Within PBEsol, triclinic VGa2Al8 [#2] is found to have a lattice parameter along the a axis of 3.829 Å, a unit-cell parameter b of 6.539 Å, a cell parameter along the c axis of 7.340 Å, a ρ_calc of 3.895 g/cm³, a mean nearest-neighbour distance of 2.717 Å and a minimum distance between any two atoms of 2.692 Å.

When LuRe2 (P63/mmc) is measured, a = 5.335, c = 8.717 Å (MgZn2 type (C14)). C14 Laves phase LuRe2 was studied in r2SCAN, where its lattice parameter along the a axis equals 5.340 Å, its cell parameter along the c axis equals 8.702 Å, its ρ_calc equals 16.92 g/cm³, its mean nearest-neighbour distance equals 2.781 Å and its minimum distance between any two atoms equals 2.597 Å.